Calculated properties

theta-aluminum oxide, defect pair of an oxygen monovacancy and a fluorine-for-oxygen substitution, charge 0, spin 1/2, on the O site with 3 Al at a mean 1.83 Å and the O site with 3 Al at a mean 1.79 Å, about C1 symmetry, nucleus: Al with 5 O at 1.88 to 2.04 Å, 2.84 Å from the atom with the most spin | HSE06 (remark: the isotropic part lacks core polarization) | smallest-magnitude principal value of the ²⁷Al hyperfine tensor: 554 MHz | intermediate-magnitude principal value of the ²⁷Al hyperfine tensor: 554 MHz | largest-magnitude principal component of A(²⁷Al): 617 MHz
2H-aluminum nitride, cobalt-for-aluminum substitution, charge -1, spin 3/2, about C3v symmetry, nucleus: Al with 4 N at 1.86 to 1.90 Å, 3.07 Å from the atom with the most spin, mean of 3 alike | HSE06 (remark: the isotropic part lacks core polarization) | smallest-magnitude principal value of the ²⁷Al hyperfine tensor: 0.16 MHz | intermediate-magnitude principal value of the ²⁷Al hyperfine tensor: 0.43 MHz | largest-magnitude principal component of A(²⁷Al): 2.23 MHz